Computed values

We ran r2SCAN on r2SCAN+rVV10 geometries on a free-standing (-111) film of 2 cation layers cut from monoclinic (P21/c) Hf0.5Zr0.5O2 (Hf and Zr in alternate planes, with 4 H2O taken up on each face per 44 Å² cell) (remark: not checked against measurements; some molecules are loosely bound and turn easily; sensitive to the arrangement of H) and found that its vacuum-level difference ΔE_vac between the two sides (absolute value) is 0.01 eV.